Calculations on Ta8Co3NiAl12 intermetallic (#166) with r2SCAN meta-GGA yield a density of states within about 0.4 eV of the Fermi level of 0.698 states/eV per atom and an energy of mixing from Ta2NiAl3 and Ta2CoAl3 in the R-3m structure of 1.304 meV/atom.
With HISS, we obtain for a neutral yttrium interstitial in Y4AsSe3 (#221) (cell size N_atoms = 32) a density of states within about 0.4 eV of the Fermi level of 0.377 states/eV per atom.
With PBEsol+SOC, we obtain for Rh substituting for Sr (17-fold site) in β-Sr2SiO4 (P21/c) (1 in 8) (remark: doubtful) a computed widest gap near the Fermi level of 1.192 eV.
With PBEsol+DMFT, we obtain for platinum incorporated on the rhodium sublattice in SrRh2O6 (strontium rhodium oxide) (#162) (site fraction 1/6) a largest lasting moment of a d shell in the paramagnet of 0.338 μB and a largest instantaneous moment of a d shell of 1.488 μB.
With optB88-vdW, we obtain for a sheet of AgP2VS6 (P2/c) (2 layers) (remark: not the ground state) a magnetic moment of 0.20 μB/atom.
Calculations on cadmium incorporated on the zinc sublattice (site 2 of 2) in HgZn3Se4 (mercury zinc selenide) (#31) (x_Cd = 8.33%) with DFT (PBEsol) yield a computed widest gap near the Fermi level of 0.551 eV and a computed gap between filled and empty levels of 0.551 eV.
With mBEEF, we obtain for Sr2RhPd3In4 intermetallic (#21) a density of states within about 0.4 eV of the Fermi level of 0.489 states/eV per atom.
With PET-OMat-S+D3(BJ) (machine-learned potential), we obtain for RbPt2S3 (rubidium platinum sulfide) (#166) a volume of 23.6 Å³/atom.
With AM05, we obtain for a neutral missing barium atom (site 2 of 2) in BaO2 (barium oxide) (#64) (cell size N_atoms = 24) a computed widest gap near the Fermi level of 2.979 eV and a computed gap between filled and empty levels of 0.000 eV.
With r²SCAN+rVV10, we obtain for ScCrS3 (scandium chromium sulfide) (#148) a largest spin moment on one atom of 2.853 μB.
Calculations on zinc incorporated on the nickel sublattice (next to 11 Ni and 1 Si) in Ni8Si (nickel silicide) (#139) (site fraction 1/24) with r2SCAN meta-GGA yield a density of states within about 0.4 eV of the Fermi level of 0.957 states/eV per atom, a spin polarisation near the Fermi level of -52.66 % and a largest spin moment on one atom of 0.570 μB.
With DFT-LDA, we obtain for the (110) surface of Fe3Al5 (P4/mmm) (10.4 Å film) a density of states within about 0.2 eV of the Fermi level of 0.698 states/eV per atom, a spin polarisation near the Fermi level of -54.84 % and a largest spin moment on one atom of 1.571 μB.
Calculations on vanadium incorporated on the chromium sublattice (next to 5 Cr and 7 Ga) in Cr3Ga4 intermetallic (#12) (site fraction 1/18) with r2SCAN meta-GGA yield a density of states within about 0.4 eV of the Fermi level of 0.636 states/eV per atom.
With DFT-LDA, we obtain for SrNi2In2 (C2/m) a density of states within about 0.2 eV of the Fermi level of 0.658 states/eV per atom.
Calculations on neutral aluminum on the cobalt site (next to 7 Al and 1 Ti) in TiCo6Al5 intermetallic (#65) (cell size N_atoms = 36) with DFT (PBEsol) yield a density of states within about 0.4 eV of the Fermi level of 0.557 states/eV per atom, a spin polarisation near the Fermi level of 12.27 %, a net spin moment of the cell of 3.081 μB and a largest spin moment on one atom of 0.321 μB.
With AM05, we obtain for Ni substituting for Ru in WMoRu3Co3 (P-6m2) (1 in 9) (remark: doubtful: it includes the strain energy of another functional's geometry) a substitution energy of -0.25 eV.
Calculations on Fe7Co2 intermetallic (#164) with r2SCAN meta-GGA yield a bulk modulus of 196 GPa.
With DFT (PBEsol), we obtain for the (001) surface of CdAs2 (P21/c) (12.3 Å film) a surface energy of 0.48 J/m2.
With rVV10, we obtain for an isolated sheet of MoTe2 (molybdenum telluride) (#187) (thickness of 2 layers) a cleavage energy of 0.38 J/m2.
With r²SCAN+rVV10, we obtain for manganese incorporated on the iridium sublattice in Y2Ir3Zn intermetallic (#166) (site fraction 1/12) a density of states within about 0.4 eV of the Fermi level of 0.659 states/eV per atom, a spin polarisation near the Fermi level of -6.08 %, a net spin moment of the cell of 3.718 μB and a largest spin moment on one atom of 3.650 μB.
Calculations on the (100) face of Gd2CuO4 (gadolinium copper oxide) (#139) (5.8 Å thick) with MACE-MPA-0 (machine-learned potential) yield a surface energy of 1.17 J/m2.
Calculations on neutral scandium on the magnesium site in Mg2Sc3Ni3 intermetallic (#193) (cell size N_atoms = 32) with r2SCAN meta-GGA yield a density of states within about 0.4 eV of the Fermi level of 0.785 states/eV per atom.
Calculations on a neutral missing magnesium atom (13-fold site) in Mg5Rh2Pt intermetallic (#55) (32-atom supercell, referenced to the pure elements) with HSE06 hybrid DFT (remark: doubtful: it includes the strain energy of another functional's geometry) yield a formation energy of 2.34 eV.
With GAM, we obtain for the (100) face of AgCu2Al intermetallic (#59) (12.9 Å thick) a computed band gap of 0.00 eV.
With r2SCAN meta-GGA, we obtain for an isolated sheet of Sn2Te2Se a lattice constant a of 4.185 Å and a height between the outermost atoms of 6.839 Å.
With r2SCAN meta-GGA, we obtain for the (001) surface of Zr2TaGe6 (C222) (6.9 Å film) a work function of 3.78 eV.
With r²SCAN+D3(BJ), we obtain for neutral vanadium on the tungsten site (site 2 of 2) in WVS2Se2 (#6) (cell size N_atoms = 24) a density of states within about 0.4 eV of the Fermi level of 0.278 states/eV per atom, a spin polarisation near the Fermi level of -28.83 %, a net spin moment of the cell of 4.373 μB and a largest spin moment on one atom of 0.994 μB.
Calculations on the (101) face of La3Ta2N6 (lanthanum tantalum nitride) (#139) (4.0 Å thick) with r2SCAN meta-GGA yield a surface energy of 1.31 J/m2.
With HISS, we obtain for Ga8PAs7 (#146) a computed widest gap near the Fermi level of 0.414 eV and a computed gap between filled and empty levels of 0.414 eV.
Calculations on Sc5Ru4Pt (P4/mmm) with PET-OMat-S (machine-learned potential) (remark: without LO-TO splitting) yield a highest zone-center phonon of 289 cm-1.
Calculations on the (010) face of Ti4Mo intermetallic (#11) (6.5 Å thick) with HSE06 hybrid DFT yield a computed band gap of 0.00 eV.
With r2SCAN meta-GGA, we obtain for MgHgGePbP4 (I-4) a bulk modulus of 64 GPa.